{"compound": "La3Al3Ga2SnO14", "space_group": "P321", "method": "SCAN", "remark": "doubtful: it includes the strain energy of another functional's geometry", "formation energy referenced to the P321 phases of La3Ga5SnO14 and La3Al5SnO14 [meV atom⁻¹]": 6.997}